DFT (r2SCAN) run on Sr-Mg-Ga compound SrMgGa4, (10-10)-oriented slab, approximately 12 Å thick, indexed in the ordered unit cell, with In on the outermost Ga sites (remark: doubtful) finished: mean density of states in a window of roughly ±0.2 eV centred on EF = 0.386 states/eV per atom